Calculated properties

Formula & Space group & Case & Theory & Result \\
\hline
Fr$_2$Li$_3$Br$_5$ & C2/m & - & r2SCAN+rVV10 shifted to the HSE06 gap & long-wavelength refractive index 1.73; high-frequency dielectric constant ε$_∞$ 2.99; RI at 589 nm 1.76; optical birefringence (λ → ∞) 0.014; Δn(589 nm) 0.015; Abbe number (ν$_d$) 38 \\
Y$_3$SbSe$_6$ & Cmc2$_1$ & 121Sb Mössbauer parameters & r2SCAN+rVV10 & Sb IS vs. InSb -6.80 mm/s; Mössbauer quadrupole coupling of antimony 1.66 mm/s; Sb-site V$_{zz}$ -3.79 ×10²¹ V/m²; electric field gradient asymmetry η at the antimony nucleus 0.54 \\